tetragonal CoCdIn4 in #140 | PBE | maximum spin magnetic moment on a single atom: 0.000 Bohr magnetons
cubic Na4Cu3NiF12 in #229 | PBE+U | maximum spin magnetic moment on a single atom: 1.790 Bohr magnetons
rhombohedral NiPtF6 in #148, under biaxial strain of +1.5% in the (0001) plane | PBE+U | maximum spin magnetic moment on a single atom: 1.851 Bohr magnetons
hexagonal NaEuSn in #186 | PBE+U | maximum spin magnetic moment on a single atom: 6.780 Bohr magnetons
rhombohedral KFeP3O9 in #146 | r²SCAN | maximum spin magnetic moment on a single atom: 3.680 Bohr magnetons
monoclinic KFeTe2 in #15, under biaxial strain of +1.5% in the (010) plane | PBEsol | maximum spin magnetic moment on a single atom: 2.885 Bohr magnetons
cubic KCr4Sb12 in #204 | PBE | maximum spin magnetic moment on a single atom: 2.740 Bohr magnetons
rutile MoO2 in #136, +3.6% uniaxial deformation along [001] | PBE | maximum spin magnetic moment on a single atom: 1.139 Bohr magnetons | elastic strain energy: 15.29 meV/atom | uniaxial stress σ (positive in tension): 12.12 GPa